Simulation summary

Formula	Space group	Theory	Result
RbCdScSe₃	P2₁/m, #11	r2SCAN+rVV10	electrons per atom (filled shells, Rb 4p) 6.0; band centre from the valence band top (filled shells, Rb 4p) -10.62 eV; electrons per atom (filled shells, Cd 4d) 10; band centre from the valence band top (filled shells, Cd 4d) -8.33 eV; electrons per atom (filled shells, Sc 3d) 1.6; electrons per atom (filled shells, Se 4p) 5.0
Hf₃TiCu₂	P4mm, #99	DFT-r2SCAN	mean interband ε2 from 800 to 2500 nm 40
SnV₄O₁₂	C2, #5	DFT-r2SCAN	elastic constant (C46) 0.6 GPa
La4Pt3Ga16	P4/mmm	DFT-r2SCAN	permittivity at 633 nm (ε1) -2.1; permittivity at 633 nm (ε2) 30